Calculated properties

| compound | space group | case | functional | result |
|---|---|---|---|---|
| CsPH | P1 | - | DFT-PBEsol | lowest Γ-point phonon frequency excluding acoustic modes (imaginary reported as negative) 51.65 1/cm |
| gallium aluminum arsenide (GaAl2As3) | P3m1 | (0001) in-plane biaxial strain of +2.4% | r2SCAN+D3(BJ) | hole effective mass (harmonic mean over directions) 0.210 m0 |
| NbRu intermetallic | P4/nmm | - | DFT-PBEsol | density of states N(E) averaged over approximately EF ± 0.2 eV 1.039 states/eV per atom; polycrystalline shear modulus in the Voigt-Reuss-Hill approximation 76.30 GPa; aggregate Young's modulus Y (VRH) 206.2 GPa; stiffness matrix element C11 325.0 GPa; stiffness matrix element C12 204.5 GPa; stiffness matrix element C13 175.7 GPa |
| C16H8Se3 | P212121 | on the lattice of C16H8S3 | rVV10 | computed band gap Eg 2.3 eV |